{"compound": "TlCs2PO4", "space_group": "Imm2", "method": "MGGAC", "E_onset (α = 10 μm⁻¹) [eV]": 4.401, "optical reflectance for 589 nm light [%]": 7.999, "refractive index at 589 nm": 1.789, "k at 589 nm": 0.000, "refractive index at 193 nm": 1.679, "k at 193 nm": 1.059}
{"compound": "TiMgSi2O7", "space_group": "C2", "method": "SCAN+rVV10", "E_onset (α = 10 μm⁻¹) [eV]": 3.981, "optical reflectance for 589 nm light [%]": 10.52, "refractive index at 589 nm": 1.960, "k at 589 nm": 0.000, "refractive index at 193 nm": 2.070, "k at 193 nm": 0.501}
{"compound": "FeLu3O6", "space_group": "Cmc21", "system": "on the lattice of La3FeO6", "method": "r2SCAN meta-GGA", "remark": "doubtful: a control may not isolate what it is meant to, or may not be quite as described", "E_onset (α = 10 μm⁻¹) [eV]": 3.426}
{"compound": "Ge2Bi2S5", "space_group": "P-3m1", "method": "HSE06 hybrid DFT", "E_onset (α = 10 μm⁻¹) [eV]": 1.750, "optical reflectance for 589 nm light [%]": 50.48, "refractive index at 589 nm": 5.655, "k at 589 nm": 1.180, "refractive index at 193 nm": 0.794, "k at 193 nm": 1.970}
{"compound": "Sr2Bi2O7", "space_group": "C2/m", "system": "on the lattice of Ba2Bi2O7", "method": "r2SCAN meta-GGA", "E_onset (α = 10 μm⁻¹) [eV]": 1.899, "optical reflectance for 589 nm light [%]": 19.58, "refractive index at 589 nm": 2.264, "k at 589 nm": 0.779, "refractive index at 193 nm": 1.778, "k at 193 nm": 0.306}
{"compound": "lithium aluminum selenide", "space_group": "Fdd2", "method": "r2SCAN meta-GGA", "E_onset (α = 10 μm⁻¹) [eV]": 4.447, "optical reflectance for 589 nm light [%]": 15.68, "refractive index at 589 nm": 2.311, "k at 589 nm": 0.000, "refractive index at 193 nm": 2.454, "k at 193 nm": 2.014}
{"compound": "InCuSr2O3S", "space_group": "P4/nmm", "method": "DFT (PBEsol)", "E_onset (α = 10 μm⁻¹) [eV]": 2.723, "optical reflectance for 589 nm light [%]": 19.92, "refractive index at 589 nm": 2.603, "k at 589 nm": 0.147, "refractive index at 193 nm": 2.540, "k at 193 nm": 1.386}
{"compound": "Cd3PbS4", "space_group": "Pm", "method": "r2SCAN meta-GGA", "E_onset (α = 10 μm⁻¹) [eV]": 2.629, "optical reflectance for 589 nm light [%]": 23.59, "refractive index at 589 nm": 2.887, "k at 589 nm": 0.063, "refractive index at 193 nm": 1.905, "k at 193 nm": 1.600}
{"compound": "In4GaB2P7", "space_group": "Imm2", "system": "+3% biaxial strain in the (010) plane", "method": "HSE12", "E_onset (α = 10 μm⁻¹) [eV]": 2.819, "optical reflectance for 589 nm light [%]": 30.38, "refractive index at 589 nm": 3.453, "k at 589 nm": 0.102, "refractive index at 193 nm": 2.038, "k at 193 nm": 2.866}
{"compound": "ordered GaP0.75As0.25", "space_group": "I-42m", "method": "DFT (PBEsol)", "E_onset (α = 10 μm⁻¹) [eV]": 2.323, "optical reflectance for 589 nm light [%]": 38.13, "refractive index at 589 nm": 4.219, "k at 589 nm": 0.198, "refractive index at 193 nm": 1.177, "k at 193 nm": 2.783}
{"compound": "Al2GeS", "space_group": "I-42d", "method": "TASK", "E_onset (α = 10 μm⁻¹) [eV]": 3.160, "optical reflectance for 589 nm light [%]": 24.46, "refractive index at 589 nm": 2.957, "k at 589 nm": 0.000, "refractive index at 193 nm": 1.918, "k at 193 nm": 2.231}
{"compound": "Li2AgF3", "space_group": "P-3m1", "system": "at 6 GPa", "method": "DFT-LDA", "E_onset (α = 10 μm⁻¹) [eV]": 3.853, "optical reflectance for 589 nm light [%]": 9.689, "refractive index at 589 nm": 1.904, "k at 589 nm": 0.000, "refractive index at 193 nm": 1.309, "k at 193 nm": 0.676}
{"compound": "scheelite-type lutetium orthovanadate", "system": "+3% uniaxial strain along [110], other dimensions held", "method": "HSE06 hybrid DFT", "E_onset (α = 10 μm⁻¹) [eV]": 4.558, "optical reflectance for 589 nm light [%]": 15.00, "refractive index at 589 nm": 2.264, "k at 589 nm": 0.000, "refractive index at 193 nm": 2.255, "k at 193 nm": 1.112}
{"compound": "ScLuC3N6", "space_group": "Cm", "method": "TASK", "E_onset (α = 10 μm⁻¹) [eV]": 4.086, "optical reflectance for 589 nm light [%]": 14.24, "refractive index at 589 nm": 2.212, "k at 589 nm": 0.000, "refractive index at 193 nm": 2.047, "k at 193 nm": 1.023}
{"compound": "ordered Sc0.5Ga0.5N", "space_group": "P-3m1", "system": "on the lattice of InGaN2", "method": "DFT (PBEsol)", "E_onset (α = 10 μm⁻¹) [eV]": 1.925, "optical reflectance for 589 nm light [%]": 34.37, "refractive index at 589 nm": 3.711, "k at 589 nm": 0.650, "refractive index at 193 nm": 2.290, "k at 193 nm": 2.319}
{"compound": "TlKC2O6", "space_group": "R-3", "method": "MN15", "E_onset (α = 10 μm⁻¹) [eV]": 6.684, "optical reflectance for 589 nm light [%]": 5.757, "refractive index at 589 nm": 1.631, "k at 589 nm": 0.000, "refractive index at 193 nm": 2.136, "k at 193 nm": 0.119}
{"compound": "Ag2HgSiS4", "space_group": "Pmn21", "system": "-4.5% biaxial strain in the (001) plane", "method": "MGGAC", "E_onset (α = 10 μm⁻¹) [eV]": 2.939, "optical reflectance for 589 nm light [%]": 21.14, "refractive index at 589 nm": 2.700, "k at 589 nm": 0.080, "refractive index at 193 nm": 2.223, "k at 193 nm": 1.510}
{"compound": "ScSiO", "space_group": "R-3m", "method": "MS1", "E_onset (α = 10 μm⁻¹) [eV]": 1.815, "optical reflectance for 589 nm light [%]": 35.54, "refractive index at 589 nm": 3.656, "k at 589 nm": 1.004, "refractive index at 193 nm": 1.843, "k at 193 nm": 1.928}
{"compound": "LiNbO3-type zinc metagermanate", "space_group": "R3c", "system": "-0.8% biaxial strain in the (11-20) plane", "method": "r2SCAN meta-GGA", "E_onset (α = 10 μm⁻¹) [eV]": 4.290, "optical reflectance for 589 nm light [%]": 12.21, "refractive index at 589 nm": 2.074, "k at 589 nm": 0.000, "refractive index at 193 nm": 2.310, "k at 193 nm": 0.490}
{"compound": "SbSBr", "space_group": "P3m1", "method": "r2SCAN+D3(BJ)", "E_onset (α = 10 μm⁻¹) [eV]": 1.968, "optical reflectance for 589 nm light [%]": 33.09, "refractive index at 589 nm": 3.628, "k at 589 nm": 0.519, "refractive index at 193 nm": 0.946, "k at 193 nm": 1.936}
{"compound": "SnHf2S4Se2", "space_group": "P3m1", "system": "+1.5% biaxial strain in the (0001) plane", "method": "DFT-LDA", "E_onset (α = 10 μm⁻¹) [eV]": 1.707, "optical reflectance for 589 nm light [%]": 40.56, "refractive index at 589 nm": 4.037, "k at 589 nm": 1.340, "refractive index at 193 nm": 1.909, "k at 193 nm": 2.446}
{"compound": "LaMoN3", "space_group": "Ama2", "method": "DD-r2SCANH", "E_onset (α = 10 μm⁻¹) [eV]": 2.949, "optical reflectance for 589 nm light [%]": 25.14, "refractive index at 589 nm": 3.010, "k at 589 nm": 0.042, "refractive index at 193 nm": 2.468, "k at 193 nm": 1.667}
{"compound": "BaPb2Te3", "space_group": "P-3m1", "system": "-0.5% biaxial strain in the (0001) plane", "method": "GW (G₀W₀@HSE06)", "E_onset (α = 10 μm⁻¹) [eV]": 2.518, "optical reflectance for 589 nm light [%]": 37.09, "refractive index at 589 nm": 4.115, "k at 589 nm": 0.031, "refractive index at 193 nm": 0.840, "k at 193 nm": 1.359}
{"compound": "YLuTa2N4O2", "space_group": "Fmm2", "system": "on the lattice of LaLuTa2N4O2", "method": "r2SCAN+rVV10", "E_onset (α = 10 μm⁻¹) [eV]": 2.100, "optical reflectance for 589 nm light [%]": 32.25, "refractive index at 589 nm": 3.560, "k at 589 nm": 0.474, "refractive index at 193 nm": 2.055, "k at 193 nm": 1.514}
{"compound": "Mg2HgO3", "space_group": "P2/m", "system": "on the lattice of Mg2CdO3", "method": "r2SCAN meta-GGA", "E_onset (α = 10 μm⁻¹) [eV]": 2.730, "optical reflectance for 589 nm light [%]": 17.23, "refractive index at 589 nm": 2.407, "k at 589 nm": 0.158, "refractive index at 193 nm": 1.771, "k at 193 nm": 0.974}
{"compound": "Na2Se5", "space_group": "C2/m", "system": "+0.75% shear strain between [001] and [010]", "method": "GW (G₀W₀@HSE06)", "E_onset (α = 10 μm⁻¹) [eV]": 2.209, "optical reflectance for 589 nm light [%]": 34.81, "refractive index at 589 nm": 3.852, "k at 589 nm": 0.307, "refractive index at 193 nm": 1.486, "k at 193 nm": 1.521}
{"compound": "Zn4SiGeO8", "space_group": "C2/m", "method": "DFT (PBEsol)", "E_onset (α = 10 μm⁻¹) [eV]": 3.825, "optical reflectance for 589 nm light [%]": 13.37, "refractive index at 589 nm": 2.152, "k at 589 nm": 0.018, "refractive index at 193 nm": 2.229, "k at 193 nm": 0.490}
{"compound": "Na2CuPS4", "space_group": "I-42m", "method": "HSE06 hybrid DFT", "E_onset (α = 10 μm⁻¹) [eV]": 3.009, "optical reflectance for 589 nm light [%]": 18.01, "refractive index at 589 nm": 2.475, "k at 589 nm": 0.000, "refractive index at 193 nm": 2.082, "k at 193 nm": 1.174}
{"compound": "Bi2Ag3Na3", "space_group": "R-3m", "method": "evGW@r2SCAN", "E_onset (α = 10 μm⁻¹) [eV]": 1.056, "optical reflectance for 589 nm light [%]": 56.23, "refractive index at 589 nm": 3.822, "k at 589 nm": 3.417, "refractive index at 193 nm": 0.873, "k at 193 nm": 1.579}
{"compound": "lakargiite (calcium zirconium oxide)", "system": "+1.6% uniaxial strain along [010], other dimensions held", "expt.": "unstrained CaZrO3 (orthorhombic perovskite, Pnma): refractive index 2.05 (at 589 nm, least principal value)", "method": "HSE06 hybrid DFT", "E_onset (α = 10 μm⁻¹) [eV]": 5.873, "optical reflectance for 589 nm light [%]": 11.27, "refractive index at 589 nm": 2.011, "k at 589 nm": 0.000, "refractive index at 193 nm": 2.814, "k at 193 nm": 0.490}
{"compound": "antimony sulfide", "space_group": "R-3c", "expt.": "Sb2S3 (Pnma): refractive index 3.308 (at 1550 nm, crystalline state, ellipsometry)", "method": "HSEsol", "E_onset (α = 10 μm⁻¹) [eV]": 2.499, "optical reflectance for 589 nm light [%]": 31.90, "refractive index at 589 nm": 3.596, "k at 589 nm": 0.023, "refractive index at 193 nm": 1.383, "k at 193 nm": 2.386}
{"compound": "CdZn5SiO8", "space_group": "Immm", "method": "r2SCAN meta-GGA", "E_onset (α = 10 μm⁻¹) [eV]": 3.793, "optical reflectance for 589 nm light [%]": 12.48, "refractive index at 589 nm": 2.092, "k at 589 nm": 0.005, "refractive index at 193 nm": 1.965, "k at 193 nm": 0.672}